Q: What does PBE+D3(BJ) give for a substitutional In impurity at the Pb site (In_{Pb}) (site 3 of 3) in ZnPb3O4 (P4mm) (8.33% In-doped)?
A: The total spin moment ms of the cell is 1.001 Bohr magnetons and the highest spin magnetic moment among all atomic sites is 0.256 Bohr magnetons.

Task: estimate the LDA result for a substitutional N impurity at the C site (N_{C}) in ordered Sn0.25Si0.75C (P-43m) (substitution level 1/16) (remark: doubtful).
Answer: total spin moment ms of the cell 0.006 Bohr magnetons and highest spin magnetic moment among all atomic sites 0.000 Bohr magnetons

Q: What does r2SCAN give for a neutral vacant In site (Vac_{In}) (6-fold site) in BaSrIn2O5 (Cc) (simulation box of 36 atoms) (remark: doubtful)?
A: The total spin moment ms of the cell is 3 Bohr magnetons.

Task: estimate the revPBE result for a substitutional vanadium impurity at the Ti site in cubic perovskite STO (25% V-doped).
Answer: total spin moment ms of the cell 1 Bohr magnetons and highest spin magnetic moment among all atomic sites 0.613 Bohr magnetons